First-principles data

With r2SCAN, at 300 K with vibrations, we obtain for GeSi2O6 (C2, monoclinic) a vibrationally corrected r²SCAN volume at 300 K of 13.07 Å^3/atom.

With r2SCAN, at 300 K with vibrations, we obtain for Co7Ni2 (Cmcm, orthorhombic) a vibrationally corrected r²SCAN volume at 300 K of 10.74 Å^3/atom.